Simulation summary

Calculations on a reorganized amorphous HfO₂ surface with fluorine after HF adsorption to a coverage of 6.7 nm⁻² (surface unit cell of 1.20 nm²) with r2SCAN+rVV10 (remark: a rebuilt layer, which a real surface needn't reach; from a provisional projection; one patch of a glass that a learned potential made) yield a pre-modification ⟨ICOHP(O–Hf)⟩ over unbroken backbonds of outward-displaced surface O coordinated by 2 added H of -7.12 eV and a mean ICOHP per surviving O–Hf back bond on the modified surface (lifted surface O bonded to 2 of the added H atoms) of -3.94 eV.